{"compound": "HfTaN2", "space_group": "P-6m2, no. 187", "system": "at 4 GPa", "method": "GGA-PBEsol", "unit-cell parameter a [Å]": 3.003, "unit-cell parameter c [Å]": 5.489, "calculated density [g cm⁻³]": 15.01, "average nearest-neighbor distance [Å]": 2.198, "shortest Hf–neighbor distance in the first coordination shell [Å]": 2.238, "maximum first-shell Hf–neighbour separation r_max [Å]": 2.238}
{"compound": "ordered In0.5Ga0.25Al0.25As", "space_group": "Pm, no. 6", "system": "(100) plane strained biaxially by -3%", "method": "GGA-PBE", "unit-cell parameter a [Å]": 7.037, "lattice parameter b [Å]": 4.082, "unit-cell parameter c [Å]": 7.055, "calculated density [g cm⁻³]": 5.130, "average nearest-neighbor distance [Å]": 2.509, "shortest Al–neighbor distance in the first coordination shell [Å]": 2.472}